With HSE06, we obtain for interstitial boron (Bᵢ) in zinc blende Si₀.₅Ge₀.₅ (an ordered alloy, net spin 1 μB at charge 0 and 0 μB at charge -1, in a metastable form at charge -1) (remark: one charge is never the lowest (negative U)) a (0/−1) thermodynamic transition level above the valence band edge of 0.91 eV and a (0/−1) thermodynamic transition level below the conduction band edge of 0.18 eV.
Calculations on a molybdenum substitutional on aluminum (Mo_Al) in ordered Sc₀.₁₂₅Al₀.₈₇₅N [Cm] (an ordered alloy, on the 2a site with 4 N neighbours at a mean 1.91 Å) with DD-RSH-CAM (remark: less sure for a partly filled d or f shell) yield a (+3/+2) thermodynamic transition level above the valence band edge of 1.48 eV, a (+3/+2) thermodynamic transition level below the conduction band edge of 4.54 eV, a (+2/+1) thermodynamic transition level above the valence band edge of 2.19 eV, a (+2/+1) thermodynamic transition level below the conduction band edge of 3.83 eV, a (+1/0) thermodynamic transition level above the valence band edge of 3.95 eV and a (+1/0) thermodynamic transition level below the conduction band edge of 2.06 eV.
With r2SCAN with HSE06 band edges + a hydrogenic model with r2SCAN's band mass, we obtain for a boron substitutional on silicon (B_Si) in FeSi-type ruthenium monosilicide [P2₁3] (remark: an unsure finite-size correction; a level near a band edge may be too shallow; spin-orbit coupling matters here, and is left out; this method missed its lab check) a (0/−1) thermodynamic transition level above the valence band edge of 0.01 eV and a (0/−1) thermodynamic transition level below the conduction band edge of 0.73 eV.
With r2SCAN with HSE06 band edges, we obtain for interstitial Cu in rutile SnO2 [P42/mnm] (remark: a lower state may be missing; less sure for a partly filled d or f shell; the host's gap may be too narrow) a (+2/+1) thermodynamic transition level above the valence band edge of 2.21 eV and a (+2/+1) thermodynamic transition level below the conduction band edge of 0.64 eV.
With DD-RSH-CAM, we obtain for an arsenic substitutional on fluorine (As_F) in rhombohedral aluminium trifluoride (remark: the host's gap may be too wide) a (0/−1) thermodynamic transition level above the valence band edge of 10.64 eV, a (0/−1) thermodynamic transition level below the conduction band edge of 4.87 eV, a (−1/−2) thermodynamic transition level above the valence band edge of 12.85 eV and a (−1/−2) thermodynamic transition level below the conduction band edge of 2.67 eV.
With HSE06, we obtain for P_Se defect in a free-standing 1T-ZrSe₂ monolayer (remark: depends on the cell's size; one charge is never the lowest in HSE06 (negative U); such values missed their lab check) a (+1/0) thermodynamic transition level above the valence band edge of 0.37 eV, a (+1/0) thermodynamic transition level below the conduction band edge of 0.84 eV and an ε(+1/0) vs. vacuum of -5.81 eV.
Calculations on interstitial O in amorphous In-Ga-Zn oxide (In:Ga:Zn = 1:3:6) (at a site where it rests at charge 0 as a peroxide ion, with O bonded to Ga at 1.92 Å, Zn at 2.13 Å, Zn at 2.19 Å, and O bonded to Zn at 2.08 Å, Ga at 2.08 Å) with HSE06 (remark: a learned potential made the glass; not checked against measurements, and a related check on crystals missed; one site in one model; includes a lasting rearrangement of the glass) yield a (0/−2) thermodynamic transition level above the valence band edge of 1.26 eV.
With HSE06, we obtain for Cd on Si's site in β-Si3N4 [P63/m] (net spin 2 μB at charge 0 and 1 μB at charge -1) (remark: the spin is unsure) a (0/−1) thermodynamic transition level above the valence band edge of 0.70 eV and a (0/−1) thermodynamic transition level below the conduction band edge of 5.07 eV.